DFT results

CoNiSi₂ in P4/mmm / SCAN / density of states within about 0.2 eV of the Fermi energy: 0.470 states/eV per atom
ZrPtSe₄ in P2/m, pressurized to 2 GPa / DFT-LDA / density of states within about 0.2 eV of the Fermi energy: 0.107 states/eV per atom
HfSnS2Se2, sheet, -1.5% biaxial strain in its plane / DFT (PBE) / density of states within about 0.2 eV of the Fermi energy: 0.172 states/eV per atom / strain energy E_s: 4.818 meV atom⁻¹ / avg. in-plane σ_2D (tension > 0): -1.235 N/m
TiMo₃N₄ in P2/m, at the lattice parameters of HfMo₃N₄ / SCAN / density of states within about 0.2 eV of the Fermi energy: 0.473 states/eV per atom
ordered Hf₀.₅Ti₀.₅C in Pmmn / DFT (PBE) / density of states within about 0.2 eV of the Fermi energy: 0.147 states/eV per atom
Ti4TeS3 in P-6m2, +4.5% shear strain between [1-100] and [11-20] / PW91 / density of states within about 0.2 eV of the Fermi energy: 0.650 states/eV per atom
Mo₅Cr₂ in Fmmm, (001)-plane biaxial strain: +1% / revPBE / density of states within about 0.2 eV of the Fermi energy: 0.746 states/eV per atom
half-Heusler TiRuSb / DFT (PBEsol) / density of states within about 0.2 eV of the Fermi energy: 1.453 states/eV per atom / average band velocity magnitude at E_F: 2.316 10⁵ m/s / direction-averaged Drude plasma frequency: 3.741 eV / directionally averaged resistivity–mean free path product: 9.490 10⁻¹⁶ Ω m²
FeSe in F-43m / DFT-LDA (remark: not the ground state) / density of states within about 0.2 eV of the Fermi energy: 1.069 states/eV per atom / average band velocity magnitude at E_F: 3.574 10⁵ m/s / near-E_F spin polarization: 2.60 % / maximum site-projected spin moment: 0.363 μ_B
Nb₃C₂ in P6₃/mmc / SCAN / density of states within about 0.2 eV of the Fermi energy: 0.599 states/eV per atom
HfTaCN in P4/mmm / DFT (PBEsol) / density of states within about 0.2 eV of the Fermi energy: 0.313 states/eV per atom / average band velocity magnitude at E_F: 9.087 10⁵ m/s / direction-averaged Drude plasma frequency: 8.005 eV / ħω_p,ab: 7.964 eV / unscreened plasma frequency along c: 8.088 eV / directionally averaged resistivity–mean free path product: 7.332 10⁻¹⁶ Ω m²
In₂GaTe₂Se in Immm, pressurized to 3 GPa / DFT-LDA / density of states within about 0.2 eV of the Fermi energy: 0.327 states/eV per atom
PdCoOS in R3m, (11-20)-plane biaxial strain: -1% / LAK (remark: doubtful) / density of states within about 0.2 eV of the Fermi energy: 0.167 states/eV per atom
Al₂B₂N₃P in P3m1 / DFT-LDA / density of states within about 0.2 eV of the Fermi energy: 0.072 states/eV per atom
B2 YZn in Pm-3m / DFT (PBE) / density of states within about 0.2 eV of the Fermi energy: 1.124 states/eV per atom / average band velocity magnitude at E_F: 3.051 10⁵ m/s
tetragonal SrRuO₃ in I4/mcm, (001)-plane biaxial strain: +1.2% / vdW-DF-cx / density of states within about 0.2 eV of the Fermi energy: 0.636 states/eV per atom / near-E_F spin polarization: -18.20 % / maximum site-projected spin moment: 1.010 μ_B [observed: unstrained SrRuO3 (perovskite, Pnma): ordered moment 1.4 μB (for Ru, neutron diffraction)]
Pt2Pd2GeSi3 in Pm, at 10 GPa / DFT-LDA / density of states within about 0.2 eV of the Fermi energy: 0.240 states/eV per atom
SrNbO₃ in P4/mbm, under uniaxial strain of +1.6% in the [001] direction / DFT-LDA / density of states within about 0.2 eV of the Fermi energy: 0.252 states/eV per atom / strain energy E_s: 2.770 meV atom⁻¹ / uniaxial stress (+ tensile, − compressive): 4.405 GPa
Pt₂Ge in P6₃/mmc, pressurized to 6 GPa / optB86b-vdW / density of states within about 0.2 eV of the Fermi energy: 0.604 states/eV per atom
CdSiAs2 in R3m, +2.4% biaxial strain in the (0001) plane / DFT (PBE) / density of states within about 0.2 eV of the Fermi energy: 0.264 states/eV per atom
Nb₂CN in Imm2 / DFT (PBE) / density of states within about 0.2 eV of the Fermi energy: 0.522 states/eV per atom / average band velocity magnitude at E_F: 3.352 10⁵ m/s
La₂RuAlO₆ in P4/mmm / DFT (PBE) / density of states within about 0.2 eV of the Fermi energy: 0.354 states/eV per atom
NbPtSe2Te2 in Pm, on the lattice of VPtSe2Te2 / PBE+D3(BJ) / density of states within about 0.2 eV of the Fermi energy: 0.581 states/eV per atom
TaNbMo3 in Cm, +1% uniaxial strain along [010] / DFT (PBEsol) / density of states within about 0.2 eV of the Fermi energy: 0.540 states/eV per atom / strain energy E_s: 1.552 meV atom⁻¹ / uniaxial stress (+ tensile, − compressive): 3.325 GPa
HfNb₂N₃ in I4/mmm / WC / density of states within about 0.2 eV of the Fermi energy: 0.366 states/eV per atom
Co₂PtPd in Pmmm / revTPSS / density of states within about 0.2 eV of the Fermi energy: 0.951 states/eV per atom / average band velocity magnitude at E_F: 3.500 10⁵ m/s / near-E_F spin polarization: -63.75 % / maximum site-projected spin moment: 1.911 μ_B
NbMoN₂ in P3m1, pressurized to 2 GPa / DFT (PBE) / density of states within about 0.2 eV of the Fermi energy: 0.613 states/eV per atom
Sn4SiGe5 in Imm2, +1.5% uniaxial strain along [010] / DFT (PBE) / density of states within about 0.2 eV of the Fermi energy: 0.110 states/eV per atom / strain energy E_s: 1.479 meV atom⁻¹ / uniaxial stress (+ tensile, − compressive): 1.103 GPa
ordered Ta₀.₅Nb₀.₅P in P4/mmm / r2SCAN meta-GGA (remark: doubtful) / density of states within about 0.2 eV of the Fermi energy: 0.685 states/eV per atom / average band velocity magnitude at E_F: 6.523 10⁵ m/s
Na in Im-3m / DFT (PBEsol) / density of states within about 0.2 eV of the Fermi energy: 0.452 states/eV per atom / average band velocity magnitude at E_F: 10.89 10⁵ m/s / Voigt–Reuss–Hill shear modulus: 2.84 GPa / aggregate Young's modulus Y (VRH): 7.60 GPa / c11: 8.77 GPa / c12: 7.35 GPa [observed: shear modulus 2.53 GPa, Young's modulus 6.8 GPa (bcc), C11 7 GPa (single crystal, 300 K), C12 6.25 GPa (single crystal, 298 K)]
CrNiSb in P-62m, (0001)-plane biaxial strain: -0.5% / DFT (PBEsol) / density of states within about 0.2 eV of the Fermi energy: 0.478 states/eV per atom / near-E_F spin polarization: 14.09 % / maximum site-projected spin moment: 3.067 μ_B / strain energy E_s: 0.424 meV atom⁻¹ / average in-plane stress (tensile positive): -0.672 GPa
Mg₂ZnCu₃ in R-3m / DFT-LDA / density of states within about 0.2 eV of the Fermi energy: 0.371 states/eV per atom